First-principles data

compound & space group & method & formation energy [eV per atom] \\
\hline
SrFe2O4 & Ima2 & r2SCAN+U & -2.15 \\